Calculated properties

c-SiSiSi/Rh(211); rev-vdW-DF2 (remark: this method missed its lab check; an adsorbate's atoms are at most weakly bonded to each other; some starts fell apart, so it may be short-lived); formation energy (against SiH4(g) and H2(g)): -3.34 eV
Zn(C2H5) adsorbed on W(110); RPBE//rev-vdW-DF2 (remark: the same calculation in rev-vdW-DF2 missed its lab check); formation energy (against Zn(s), CH4(g) and H2(g)): 1.05 eV
SiHOC(CH3)(CHC(CH3)(O)) adsorbed on the Ru (0001) facet; r²SCAN+rVV10//rev-vdW-DF2 (remark: the same calculation in rev-vdW-DF2 missed its lab check); formation energy (against CH4(g), H2O(g), SiH4(g) and H2(g)): 2.21 eV
SiF2N(CH3)2 adsorption on Ni-terminated δ-Ni2Si(100), axes ordered b < a < c; r²SCAN+rVV10//rev-vdW-DF2 (remark: the same calculation in rev-vdW-DF2 missed its lab check); formation energy (against CH4(g), NH3(g), SiH4(g), HF(g) and H2(g)): -3.16 eV